Simulation summary

With r²SCAN, we obtain for monoclinic Ca₂AgZn₃ (Cm) a real part of the dielectric constant at a wavelength of 633 nm of -12 and an imaginary part of the dielectric constant at a wavelength of 633 nm of 17.

With r²SCAN, we obtain for tetragonal Sc₃ZrCu₂ (P4/mmm) a resistivity–mean free path product along the worst axis of 21.2 ×10⁻¹⁶ Ω m².

Calculations on tetragonal Ba₂SrSn₂ (P4/mbm) with r²SCAN yield a magnetic polarization J of 0.032 T and a spin polarization at E_F of 40 %.

With r²SCAN, we obtain for hexagonal Cr₄ZnAlC₂ (P6̄m2) a resistivity–mean free path product along the worst axis of 93.5 ×10⁻¹⁶ Ω m².

With r2SCAN+rVV10, we obtain for tetragonal Ba₄AsP₂ (I4̄2d) a bare plasma frequency ω_pl of 1.26 eV, a root-mean-square Fermi velocity of 1.42 ×10⁵ m/s, a bulk resistivity × electron mean free path of 52.6 ×10⁻¹⁶ Ω m², a lowest free-carrier plasma energy of 1.25 eV, a Drude plasma energy (maximum over directions) of 1.26 eV and a resistivity scaling figure of merit ρλ for the best axis of 51.7 ×10⁻¹⁶ Ω m².

Calculations on monoclinic KPdF₅ (C2/c) with HSE yield a calculated band gap E_g of 2.7 eV.

With r²SCAN, we obtain for hexagonal K₃Ir₂H₉ (P6₃/mmc) an effective mass of electrons in the (001) plane of 1.6 m0 and a conduction-band effective mass along c of 0.72 m0.

With HSE, we obtain for orthorhombic Mg₂NbN₃ (Cmc2₁) a calculated band gap E_g of 3.8 eV.